Simulation summary

When Cl on O's site in hexagonal La2O3 (space group P-3m1) (on the 1a site with 6 La + 6 O neighbours at a mean 2.94 Å) is calculated with HSE (remark: this charge state isn't settled), the distance from the Cl atom to its nearest neighbour, La (charge -1) is 2.89 Å and the displacement of the Cl atom from the lattice site (charge -1) is 0.00 Å.